| Formula | Case | Functional | Remark | ΔE for removal of neutral HfF to infinity (all atoms frozen) [eV] |
|---|---|---|---|---|
| reconstructed, initially unterminated m-HfO$_2$(001) with 2 F substituting for each O (11.4 per nm²) | recoil ejection of HfF from the surface, HfF with its bridging ligands kicked collectively along the outward normal, 3 Hf–O + 3 Hf–F + 1 F–Hf bonds to the surface, Hf depth 1.41 Å below the top atom, cell area 1.06 nm², 0 K | RPBE on r2SCAN geometries | not checked against measurements | 19.75 |